DFT results

Calculations on the (110) surface of Cs2LiFeCl6 [Fm-3m] (7.1 Å film) with HSE12s (remark: not the ground state) yield an electron affinity χ of 4.21 eV.

With r2SCAN, we obtain for CoAlO₄ [Cmmm, orthorhombic] a density of states N(E) averaged over approximately EF ± 0.4 eV of 0.309 states/eV per atom, a spin polarisation near the Fermi level of -91.86 %, a modulus of rigidity (Hill average) of 117.3 GPa, an aggregate Young's modulus Y (VRH) of 301.0 GPa, a maximum site-projected spin moment of 0.897 μB and a VRH Poisson's ratio of 0.283.

With r²SCAN+D3(BJ)-ATM, we obtain for the (10-10) surface of Hf3RhPd2Al3 [P-62m] (12.4 Å film) a vacuum work function of 3.96 eV.

Calculations on a neutral S monovacancy (site 7 of 7) in Hf₂Sn₂S₇Se [Pm, monoclinic] (24-atom simulation cell, with respect to the elemental phases) with PBEsol (remark: doubtful: it includes the strain energy of another functional's geometry) yield a formation energy of 1.70 eV.

With HSE06, we obtain for neutral antisite Rh on the Zr sublattice in ZrRhAs [P31m, trigonal] (27-atom simulation cell, with respect to the elemental phases) (remark: doubtful: it includes the strain energy of another functional's geometry) a formation energy of 2.65 eV.

Calculations on the (010) surface of TaNiP [Pnma] (5.3 Å film) with r²SCAN+rVV10 yield a surface energy σ of 2.65 J/m2.

Calculations on zinc blende ZnS with PBEsol yield a calculated maximum bandgap in the neighbourhood of the Fermi energy of 2.093 eV and a calculated HOMO-LUMO gap of 2.093 eV. In experiments on it, the band gap is 3.8 eV (cubic, single crystal).

With GW (G0W0 from r²SCAN), we obtain for Ge₂SeTe [P2₁/m, monoclinic] a calculated minimum direct band gap of 0.508 eV.